Computed values

Within hybrid DFT (HSE06), an yttrium-on-lanthanum substitution (next to 4 Ag, 6 La and 4 Mg) in monoclinic Mg$_2$La$_3$Ag in C2/m (1/12 substitution) is found to have a density of states within about 0.4 eV of the Fermi energy of 0.809 states/eV per atom.
A neutral scandium antisite on the iridium site in rhombohedral Sc$_2$Fe$_3$Ir in R$\bar{3}$m (24 atoms per supercell) was studied in DFT (PBEsol), where its density of states within about 0.4 eV of the Fermi energy equals 0.889 states/eV per atom, its spin polarization ratio near the Fermi energy equals -4.56 %, its total spin moment per cell equals 16.43 Bohr magnetons and its largest atomic spin magnetic moment equals 1.817 Bohr magnetons.
W substituting for V in Nb2V3Al in R-3m (1 in 12) was studied in DFT-LDA, where its density of states within about 0.4 eV of the Fermi energy equals 1.055 states/eV per atom.
tetragonal Pb$_2$CdSnTe$_4$ in P4/mmm was studied in vdW-DF-cx (remark: doubtful), where its density of states within about 0.4 eV of the Fermi energy equals 0.179 states/eV per atom.
Within DFT (r2SCAN), a neutral Ba vacancy (3-fold site) in Ba8RhAu4 in R-3m (26-atom cell) is found to have a density of states within about 0.4 eV of the Fermi energy of 0.697 states/eV per atom.
orthorhombic Y$_4$As$_3$Te in Pmmm was studied in MS0, where its density of states within about 0.4 eV of the Fermi energy equals 0.233 states/eV per atom.
An aluminum-on-cobalt substitution (site 6 of 7) in trigonal Co$_7$Pd$_2$Ni$_5$ in P3m1 (14.3% Al substitution) was studied in hybrid DFT (HSE06) (remark: doubtful: the run may have ended in a false, metastable or unconverged electronic or spin state), where its density of states within about 0.4 eV of the Fermi energy equals 0.313 states/eV per atom, its spin polarization ratio near the Fermi energy equals -24.37 %, its total spin moment per cell equals 16.14 Bohr magnetons and its largest atomic spin magnetic moment equals 2.161 Bohr magnetons.
A neutral carbon antisite on the silicon site (next to 1 C) in monoclinic SnSi$_4$C$_2$Ge$_3$ in Cm (30 atoms per supercell) was studied in DFT-LDA, where its density of states within about 0.4 eV of the Fermi energy equals 0.155 states/eV per atom.